DFT results

DD-r²SCANH with spin-orbit coupling predicts that Sr₂ZnO₂Br₂ [I4/mmm, #139] has an excess of the smallest direct bandgap over the fundamental bandgap at the DD-r2SCANH level of 1.52 eV.

r²SCAN+rVV10 gives AgGe₂SbTe₄ [R-3m, #166] a calculated band gap of 0.12 eV.